Simulation summary

| Compound | observed | Functional | Remark | Result |
|---|---|---|---|---|
| In₀.₄₃₇₅Al₀.₅₆₂₅As₀.₈₁₂₅P₀.₁₈₇₅–InP heterointerface, coherently strained to (001)-oriented InP | - | HSE06 + SOC | - | CBM of InP relative to In₀.₄₃₇₅Al₀.₅₆₂₅As₀.₈₁₂₅P₀.₁₈₇₅ -0.374 eV; VBM of In₀.₄₃₇₅Al₀.₅₆₂₅As₀.₈₁₂₅P₀.₁₈₇₅ relative to InP 0.130 eV; calculated energy gap of In₀.₄₃₇₅Al₀.₅₆₂₅As₀.₈₁₂₅P₀.₁₈₇₅ 1.63 eV; calculated energy gap of InP 1.38 eV |
| In₀.₅₆₂₅Al₀.₄₃₇₅P–Ge heterointerface, coherently strained to (110)-oriented MgS₀.₅₆₂₅Se₀.₄₃₇₅ | - | HSE06 + SOC | this method failed a lab check: barrier for electrons | CBM of Ge relative to In₀.₅₆₂₅Al₀.₄₃₇₅P -0.576 eV |
| Zn₀.₁₈₇₅Cd₀.₁₂₅Mg₀.₆₈₇₅S₀.₇₅Se₀.₂₅–In₀.₀₆₂₅Al₀.₄₃₇₅Ga₀.₅As heterointerface, coherently strained to (110)-oriented Ge | - | HSE06 + SOC | this method failed a lab check: barrier for electrons | CBM of In₀.₀₆₂₅Al₀.₄₃₇₅Ga₀.₅As relative to Zn₀.₁₈₇₅Cd₀.₁₂₅Mg₀.₆₈₇₅S₀.₇₅Se₀.₂₅ 0.129 eV |
| Cd₀.₆₈₇₅Mg₀.₃₁₂₅S–Zn₀.₅₆₂₅Mg₀.₄₃₇₅S₀.₇₅Se₀.₂₅ heterointerface, coherently strained to (110)-oriented ZnSe₀.₈₁₂₅Te₀.₁₈₇₅ | - | HSE06 + SOC | - | CBM of Zn₀.₅₆₂₅Mg₀.₄₃₇₅S₀.₇₅Se₀.₂₅ relative to Cd₀.₆₈₇₅Mg₀.₃₁₂₅S 0.477 eV; VBM of Cd₀.₆₈₇₅Mg₀.₃₁₂₅S relative to Zn₀.₅₆₂₅Mg₀.₄₃₇₅S₀.₇₅Se₀.₂₅ -0.150 eV; calculated energy gap of Cd₀.₆₈₇₅Mg₀.₃₁₂₅S 2.70 eV; calculated energy gap of Zn₀.₅₆₂₅Mg₀.₄₃₇₅S₀.₇₅Se₀.₂₅ 3.03 eV |
| In₀.₃₁₂₅Al₀.₃₇₅Ga₀.₃₁₂₅As₀.₈₁₂₅P₀.₁₈₇₅–InP heterointerface, coherently strained to (110)-oriented InP | - | HSE06 + SOC | - | CBM of InP relative to In₀.₃₁₂₅Al₀.₃₇₅Ga₀.₃₁₂₅As₀.₈₁₂₅P₀.₁₈₇₅ -0.0877 eV; VBM of In₀.₃₁₂₅Al₀.₃₇₅Ga₀.₃₁₂₅As₀.₈₁₂₅P₀.₁₈₇₅ relative to InP 0.259 eV; calculated energy gap of In₀.₃₁₂₅Al₀.₃₇₅Ga₀.₃₁₂₅As₀.₈₁₂₅P₀.₁₈₇₅ 1.21 eV; calculated energy gap of InP 1.38 eV |
| GaP–Al₀.₀₆₂₅Ga₀.₉₃₇₅As₀.₂₅P₀.₇₅ heterointerface, coherently strained to (110)-oriented GaP | - | HSE06 + SOC | - | CBM of Al₀.₀₆₂₅Ga₀.₉₃₇₅As₀.₂₅P₀.₇₅ relative to GaP -0.0752 eV; VBM of GaP relative to Al₀.₀₆₂₅Ga₀.₉₃₇₅As₀.₂₅P₀.₇₅ -0.195 eV; calculated energy gap of GaP 2.22 eV; calculated energy gap of Al₀.₀₆₂₅Ga₀.₉₃₇₅As₀.₂₅P₀.₇₅ 1.95 eV |
| β-Al₀.₇₅Ga₁.₂₅O₃–β-Al₁.₅Ga₀.₅O₃ heterointerface, coherently strained to (001)-oriented β-Al₁.₅Ga₀.₅O₃ | - | a dielectric-dependent hybrid + SOC | - | CBM of β-Al₁.₅Ga₀.₅O₃ relative to β-Al₀.₇₅Ga₁.₂₅O₃ 0.744 eV; calculated energy gap of β-Al₀.₇₅Ga₁.₂₅O₃ 6.11 eV; calculated energy gap of β-Al₁.₅Ga₀.₅O₃ 7.04 eV |
| Ge/In0.375Ga0.625As0.875P0.125 on GaAs(110) | - | HSE06 + SOC | this method failed a lab check: barrier for electrons | CBM of In₀.₃₇₅Ga₀.₆₂₅As₀.₈₇₅P₀.₁₂₅ relative to Ge -0.143 eV |
| AlAs–GaAs heterointerface, coherently strained to (001)-oriented In₀.₂₅Al₀.₇₅As | the interface of AlAs with GaAs: valence band offset 0.4 eV (GaAs's edge is the higher, GaAs-AlAs sequence; reverse sequence differs); the interface of GaAs with AlAs: conduction band offset 0.29 eV (AlAs's edge is the higher, 300 K) | HSE06 + SOC | - | CBM of GaAs relative to AlAs -0.227 eV; VBM of AlAs relative to GaAs -0.599 eV; calculated energy gap of AlAs 1.82 eV; calculated energy gap of GaAs 0.997 eV |
| In₀.₂₅Ga₀.₇₅As–In₀.₃₇₅Al₀.₄₃₇₅Ga₀.₁₈₇₅As₀.₇₅P₀.₂₅ heterointerface, coherently strained to (001)-oriented InP | - | HSE06 + SOC | - | CBM of In₀.₃₇₅Al₀.₄₃₇₅Ga₀.₁₈₇₅As₀.₇₅P₀.₂₅ relative to In₀.₂₅Ga₀.₇₅As 0.497 eV; VBM of In₀.₂₅Ga₀.₇₅As relative to In₀.₃₇₅Al₀.₄₃₇₅Ga₀.₁₈₇₅As₀.₇₅P₀.₂₅ 0.334 eV; calculated energy gap of In₀.₂₅Ga₀.₇₅As 0.609 eV; calculated energy gap of In₀.₃₇₅Al₀.₄₃₇₅Ga₀.₁₈₇₅As₀.₇₅P₀.₂₅ 1.44 eV |
| SrSnO₃–KNbO₃ heterointerface, coherently strained to (001)-oriented KNbO₃ | - | a dielectric-dependent hybrid + SOC | this method failed a lab check: barrier for electrons | CBM of KNbO₃ relative to SrSnO₃ -0.936 eV |
| In₀.₇₅Al₀.₂₅As₀.₇₅Sb₀.₂₅–Al₀.₇₅Ga₀.₂₅As₀.₂₅Sb₀.₇₅ heterointerface, coherently strained to (001)-oriented GaSb | - | HSE06 + SOC | - | CBM of Al₀.₇₅Ga₀.₂₅As₀.₂₅Sb₀.₇₅ relative to In₀.₇₅Al₀.₂₅As₀.₇₅Sb₀.₂₅ 0.874 eV; VBM of In₀.₇₅Al₀.₂₅As₀.₇₅Sb₀.₂₅ relative to Al₀.₇₅Ga₀.₂₅As₀.₂₅Sb₀.₇₅ -0.0914 eV; calculated energy gap of In₀.₇₅Al₀.₂₅As₀.₇₅Sb₀.₂₅ 0.531 eV; calculated energy gap of Al₀.₇₅Ga₀.₂₅As₀.₂₅Sb₀.₇₅ 1.31 eV |